Calculated properties

Mn substituting for Cu at the coincidence interface of Al-terminated θ-CuAl2(001) with Ti(0001), 1 solute per 1.08 nm², 3:15 surface unit cell match, twist angle 15°, Ti strain 0.1% and -3.6% / r2SCAN (remark: not checked against measurements; an idealized interface, with no sites tried inside the Ti; the partner has distorted; the host has moments that may be an artifact; the interface was relaxed in a higher electronic state; the conductor would break within itself first; the fracture surfaces are metastable) / E_seg^FS from substitutional bulk CuAl2 to the Ti fracture surface (negative = favorable): 0.52 eV